## aluminum nitride
HSE03 results
computed band gap: 5.30 eV
lab value: band gap = 6.2 eV (2H, direct)

## GeSnN2 in R-3m, at 5 GPa
MACE-MPA-0 (machine-learned potential) results
volume: 13.1 Å³/atom